Calculated properties

With CAM-B3LYP, we obtain for AgAl₂CuTe₄ in I4̄ (ε_biax = +1% in the (100) plane) a computed band-gap energy of 4.50 eV. With HSE06, we obtain for ZrWAg in P4/nmm a computed band-gap energy of 0.00 eV. Calculations on W8Hg in I4/mmm with HSE12s yield a computed band-gap energy of 0.00 eV. With HSE12s, we obtain for InNi₂Ta in Fm3̄m a computed band-gap energy of 0.00 eV. With QSGW, we obtain for BeS in P4₂/mnm a computed band-gap energy of 5.16 eV. In the lab, BeS (F-43m) shows a band gap of 5.5 eV. Calculations on bromellite (BeO) with DD-PBE0 yield a computed band-gap energy of 11.03 eV. In the lab, BeO (P63mc) shows a band gap of 10.6 eV. Calculations on Cd₂SeTe₂Zn in Imm2 with PBEsol+D3(BJ) yield a computed band-gap energy of 0.50 eV. Calculations on WTi2C3 in Cm (on the lattice of WMo2C3) with PBEsol yield a computed band-gap energy of 0.00 eV. Calculations on LiTiNO in P-6m2 (on the lattice of LiHfNO) with r2SCAN50 yield a computed band-gap energy of 4.17 eV. Calculations on Cl₂CuLi₄N in Immm with HSE06 yield a computed band-gap energy of 2.53 eV. With HSE06, we obtain for Ba₂O₅Y₂ in C2/m (uniaxially strained by -1.5% along [100]) a computed band-gap energy of 4.32 eV. Calculations on AlGa₆La in P4/mmm with HSE06 yield a computed band-gap energy of 0.00 eV. Calculations on BaMgSc in Imma with MS-PBEl yield a computed band-gap energy of 0.00 eV. With HISS, we obtain for wurtzite CdO in P63mc a computed band-gap energy of 1.88 eV. Experimentally, CdO (Fm-3m) has an optical gap of 2.5 eV (direct). Calculations on STeW in R3m (at p = 3 GPa) with RS-DDH yield a computed band-gap energy of 0.81 eV. With HSE06, we obtain for Cu₄Ni₂Y in I4/mmm (constrained to the YNi₂Zn₄ lattice) a computed band-gap energy of 0.00 eV. With vdW-DF-cx, we obtain for Hf₂PtSe₈Sn in P3m1 a computed band-gap energy of 0.15 eV. With HSE06+D3(BJ), we obtain for As₃BiS₂Te₄ in R3m (constrained to the BiSb₃S₂Te₄ lattice) a computed band-gap energy of 0.61 eV. With HSEsol, we obtain for Cs₂Li₃NaRb₂S₄ in Fmm2 a computed band-gap energy of 3.53 eV. With HSE06, we obtain for Ag₂V₃ in Fmmm a computed band-gap energy of 0.00 eV. With PBEsol+DMFT, we obtain for CrO₄Pb₂ in I4/mmm (constrained to the Ba₂CrO₄ lattice) a computed band-gap energy of 0.00 eV. With HSE06+D3(BJ), we obtain for rhombohedral Bi₂Te₃ (uniaxially strained by -3% along [112̄0]) a computed band-gap energy of 0.53 eV. When unstrained Bi2Te3 (R-3m) is measured, the band gap is 0.15 eV (300 K). Calculations on OZn in P6₃mc (ε_biax = +1% in the (112̄0) plane) with HSE06 yield a computed band-gap energy of 2.35 eV. Experiment gives unstrained OZn (wurtzite, P63mc) a band gap of 3.2 eV. Calculations on AsKP₂Zn₄ in P4/mmm with LDA (remark: doubtful: the gap is so narrow that the bands may be crossed or inverted) yield a computed band-gap energy of 0.08 eV.